Simulation summary

- AlSb (F4̄3m), coherent twin boundary with (111) as the twin plane, rotation twin, repeat distance 36 Å along the normal: r2SCAN (remark: not checked against measurements; a shift away from the gap comes only from the repetition) calculated narrowing of the energy gap E_g 0.009 eV, valence band maximum relative to that of the perfect crystal 0.013 eV, CBM shift relative to the perfect crystal 0.005 eV
- HfSiO₄ (I4₁/amd), N–Ti defect pair (NO–TiHf), charge 0, spin 1/2, about Cs symmetry, nucleus: Si with 3 O at 1.62 to 1.63 Å and 1 N at 1.73 Å, 1.73 Å from the atom with the most spin: DD-PBE0 on HSE06 geometries (remark: the isotropic part lacks core polarization) isotropic HFCC of ²⁹Si 32.8 MHz, silicon-29 dipolar hyperfine coupling constant (A∥ − A_iso)/2 1.15 MHz
- rhombohedral LaAlO₃ (R3̄c), Ru at an interstitial site (Ruᵢ), lowest-energy structure on the migration pathway: r2SCAN (remark: rough, as the host's stress is far from linear; a rival form or path lies close; depends on the cell's size; not checked against measurements) defect relaxation volume in charge state +1 at E_F = E_VBM 20.6 Å^3, ΔV_rel (q = +1, E_F = E_C) 19.6 Å^3
- aminated monoclinic HfO₂(001) slab with 3.8 NH₂ and 3.8 OH per nm², both in bridge sites, O atom (in C7H5CoO2; bonded to C, and to 2 Hf of the surface) of reacted CoCp(CO)2 (turned into C7H7CoNO2 (with NH2 from the slab, on Hf)), surface coverage 0.95 nm⁻²: r2SCAN on r2SCAN+rVV10 geometries (remark: the surface is metastable, as it has a lower form; other products may be lower; less sure, as electrons probably drifted into a level that the hole pulls down) Bader charge on core-ionised O, counting the hole's positive charge -0.78 e, increase in the adsorbate's Bader electron population with the core hole (an overestimate of the charge transfer) 0.31
- aqueous cleavage of the Si-O bond of SiF3-OAl(OH)3⁻ (a cluster model of a silicate of Al) by acid hydrolysis with H3O⁺, 1 M etchant, 3 more waters treated explicitly, associative channel: PBE0-D3(BJ)/SMD//B3LYP-D4 (remark: this method missed its lab check; includes the metal's uptake of water; the metal may hold too few waters; forms with a further bridge, which can be much lower, were left out) G_rel of the reactant complex (RC) at 25 °C, with the infinitely separated reactants set to zero -23.0 kJ mol⁻¹, relative Gibbs energy of TS1 (Si-O bond forming and H transfer, 25 °C, separated reactants taken as zero) 13.6 kJ mol⁻¹, ΔG for forming the first intermediate, an adduct, from the separate reactants at 25 °C -3.0 kJ mol⁻¹, relative free energy of the second transition structure (H transfer) at 25 °C, with the sum of the isolated reactants set to zero 12.8 kJ mol⁻¹, ΔG(IM2) relative to isolated reactants (adduct, T = 25 °C) 1.5 kJ mol⁻¹, TS3 free energy vs. free reactants (Si-O bond rupture, 25 °C) 23.7 kJ mol⁻¹
- gas-phase ligand exchange Rh(EtCp)(cod) + AlH3 → RhH(cod) + AlH2(EtCp), cod: 1,5-cyclooctadiene: PW6B95-D3(BJ)//ωB97X-D3(BJ) (remark: not checked against measurements) enthalpy of reaction at 298 K 112.8 kJ mol⁻¹
- single adatom of Co on Cu(100) with one quarter of its top-layer sites taken by Ag: r2SCAN+rVV10 (remark: the added element's arrangement is assumed) minimum adatom–Cu distance at the TS of the lowest-barrier hop 2.23 Å, saddle-point height over the outermost atom of the clean surface, lowest-energy hopping path 1.58 Å, Bader charge at the saddle point for the most favorable hop 0.17 e, absolute value of the Hirshfeld-projected spin moment on the adatom, easiest-hop TS 2.17 μB
- wurtzite-phase Al₀.₆₇Sc₀.₃₃N(0001) layer between two platinum (111) contacts held at the same potential, 8 cation planes thick, ordered alloy with zigzag chains of the rarer cation, fcc Pt strained to fit the film, abrupt single-domain model, with Sc in place of all the outermost cations at its top interface, at the top electrode: spin-polarized r2SCAN+rVV10 on geometries relaxed without spin (remark: the same calculation in r2SCAN+rVV10 missed its lab check; includes any change in the interface's bonding) change in electron barrier height on polarisation reversal (pointing away from the electrode minus towards it) -0.77 eV
- gaseous Sn(nBu)Cl3, name: butyltrichlorotin: binary-encounter-Bethe (BEB) theory on G0W0 levels//ωB97X-D3(BJ) (remark: not checked against measurements) total electron-impact ionization cross section Q_ion(100 eV) 24.0 Å², total electron-impact ionization cross section Q_ion(200 eV) 18.5 Å², total electron-impact ionization cross section Q_ion(500 eV) 10.6 Å², total electron-impact ionization cross section Q_ion(1000 eV) 6.34 Å²
- H loss from SiH₃N(CH₃)₂* to give SiH₂N(CH₃)₂* and H* on the Si-terminated (110) facet of Mo₃Si already carrying 5.9 I adatoms per nm², 1.35 nm² of surface per periodic cell: rev-vdW-DF2 (remark: this method missed its lab check on clean surfaces' barriers; the layer rearranges into a higher form than its reference, and a lower one may exist; getting through the layer probably has a higher barrier) intrinsic activation energy of the surface step, from the adsorbed reactant 0.94 eV, E_a,app (from the gas-phase reactant) 0.56 eV
- interstitial O in amorphous Ga-Zn oxide (Ga:Zn = 5:1), charge -2, as an oxide ion, with O bonded to Ga at 1.84 Å, Ga at 1.87 Å, Ga at 1.93 Å: r2SCAN (remark: a learned potential made the glass) highest harmonic LVM wavenumber of the defect in a rigid host 698 cm^-1, QTAIM charge of that O atom -1.32 e
- 4H-SiC (P6₃mc), Mg–vacancy defect pair (MgSi–VSi), Si(h) and Si(k) sites, total magnetization 2 μ_B (q = -2) and 3 μ_B (q = -3): r2SCAN (remark: the same atoms are lower as another defect; the spin is unsure; may be a broken-symmetry spin state; the pair isn't bound at some charges; such values missed their lab check) 0 K emission peak width (FWHM) for capture of a CBM electron by the -2 charge state 0.32 eV, PL band width W(0 K) for hole capture by the -3 state 0.31 eV
- CoAl (Pm3̄m), decohesion between adjacent (211) planes, cleaved between atomic layers 1.15 Å apart, each surface terminated by both Co and Al: r2SCAN (remark: not checked against measurements) relaxed W_sep (1×1 cell, total for the two surfaces) 5.79 J m-2
- C (Fd3̄m), Sn-vacancy complex (SnC–VC), charge -1, spin 1/2, about C2h symmetry, nucleus: C with 4 C at 1.54 to 1.55 Å, 2.41 Å from the atom with the most spin, mean of 4 alike: DD-PBE0 on HSE06 geometries A_iso(¹³C) 10.3 MHz, anisotropic ¹³C HFC A_aniso (A∥ = A_iso + 2A_aniso) 1.77 MHz, Voronoi spin population of the atom 0.013 electrons
- free-standing (011) slab of nonpolar orthorhombic (Pbcn) Hf₀.₅Zr₀.₅O₂ with 8 cation layers, Miller indices referred to a 4.9 × 5.7 × 5.2 Å cell, alternating Hf and Zr planes, 2 H₂O adsorbed per 38 Å² cell on each surface: r2SCAN on r2SCAN+rVV10 geometries (remark: the same calculation in r2SCAN+rVV10 missed its lab check; it may have no barrier to the lower form; only metastable) specific surface energy (mean of both faces, relative to the crystal and free H2O at 0 K) 0.3 J m-2, reaction energy per H₂O taken up by the bare film (negative if exothermic) -1.653 eV
- slab model of the orthorhombic Pca21 Hf₀.₅Zr₀.₅O₂ (100) surface (free-standing, 6 cation layers), polar along c, Hf and Zr alternating plane by plane, 1×2 supercell, clean, 1 Ca replacing Hf and 1 missing O per 51 Å² cell, dopants placed in the surface cation layer of the face that had the lower vacuum level prior to doping: r2SCAN on r2SCAN+rVV10 geometries (remark: not checked against measurements) incorporation energy per Ca dopant from rocksalt CaO, with monoclinic HfO₂ as by-product -0.118 eV per Ca, vacuum-level step of the doped film minus that of the undoped film (each as the originally higher-level face minus the other) 0.68 eV
- Si, substitutional Au complexed with vanadium at an interstitial site, M_tot = 2 μ_B at q = +2, M_tot = 1 μ_B at q = +1: r2SCAN (remark: may be a broken-symmetry spin state; one charge would lose its carrier to a band; this method missed its lab check) (2+/+) defect level above the top of the valence band -0.07 eV, (2+/+) defect level below the bottom of the conduction band 0.85 eV
- β-Si₃N₄(0001) surface with 6.0 NH₂ and 6.0 NH groups per nm², etch step (*N)2SiF2 + HBr(g) → (*N)SiBrF2 + *NH (HBr breaking the Si-N back bond; once the site has reacted with 1 HF; the site also has a dative bond to *NH2), simulation cell with a 1.50 nm² cross-section parallel to the surface: rev-vdW-DF2//r2SCAN+rVV10 (remark: not checked against measurements; a proton is already shared or passed in the adsorbed state) pre-reaction adsorption energy, negative for a bound state -1.23 eV
- cubic Y2O3 (Ia-3), F on O's site next to a vacancy of O, charge 0, spin 1/2, about C1 symmetry, nucleus: Y with 6 O at 2.26 to 2.34 Å, 3.75 Å from the atom with the most spin: DD-PBE0 on HSE06 geometries (remark: hardly checked against measurements for such a metal; the orbital term is left out, and may be large; the isotropic part lacks core polarization) ⁸⁹Y isotropic hyperfine coupling constant -12.6 MHz, ⁸⁹Y dipolar hyperfine coupling constant T (A∥ = A_iso + 2T) -0.94 MHz
- BAs (F-43m) with 3.12% of the B atoms replaced by Sn (1.1×10²¹ cm⁻³), without spin-orbit coupling, periodic arrangement of neutral dopant atoms, undoped bulk r2SCAN cell dimensions: r2SCAN (remark: not checked against measurements) E_F − E_CBM 0.278 eV
- GaAs, Ga–vacancy defect pair (GaAs–VAs), total spin moment of 1 μB in the 0 charge state and 0 μB in the -1 charge state, with a metastable structure in the -1 charge state: r2SCAN total mass-weighted distortion ΔQ (0/-1) 2.92 amu^½ Å, largest atomic displacement between the 0 and -1 charge states 0.16 Å
- bare β-Ga2O3(010), Cl atom (in Cl4Ta; bonded to Ta) of reacted TaCl5 (split into Cl4Ta (on Ga and O) and Cl (on Ga)), coverage 0.73 per nm²: r2SCAN ΔSCF on r2SCAN+rVV10 geometries (remark: not checked against measurements; the surface is metastable, as it has a lower form; other products may be lower) Cl 2p3/2 core-electron binding-energy shift relative to molecular TaCl₅ in the gas phase, Cl bound to Ta, mean over 5 atoms -1.54 eV, Cl 2p3/2 initial-state CLS relative to the Cl bonded to Ta in the free TaCl₅ molecule, mean of 5 such atoms -0.57 eV, final-state component of the Cl 2p3/2 core-level shift (CLS) vs. Cl bonded to Ta in gas-phase TaCl₅, mean of 5 such atoms -0.97 eV
- amorphous Ga-Zn-O with Ga:Zn = 1:1, O atom (bonded to 1 Ga and 2 Zn; 3.71 Å from the defect) at an O vacancy (charge +2; the missing O was bonded to 1 Ga and 2 Zn; nearest metals Zn at 2.5 Å, Zn at 2.5 Å, Ga at 2.8 Å, Ga at 3.1 Å and Ga at 3.4 Å): LAK on r2SCAN geometries (remark: such values missed their lab check; a learned potential made the glass; includes a lasting rearrangement of the glass) nuclear quadrupole coupling constant C_Q of ¹⁷O 3.93 MHz
- AbA–BcB stacking of bilayer MoSSe with its Se-Mo-S sheets in Se-to-Se contact, ε_xx = ε_yy = -2%, atomic planes listed from the bottom, A/B/C for anions and a/b/c for cations: HSE06 on r2SCAN+rVV10 geometries (remark: not checked against measurements) VBM at K relative to the vacuum level above -6.385 eV, VBM weight on layer 1 from the bottom 1 %, VBM weight on layer 2 from the bottom 99 %, conduction-band minimum (CBM) located 0.56 of the way from Γ to K, measured from the upper-surface vacuum level -4.425 eV, layer-projected weight of the conduction band minimum (CBM) on layer 1 from the bottom 55 %, layer-projected weight of the conduction band minimum (CBM) on layer 2 from the bottom 46 %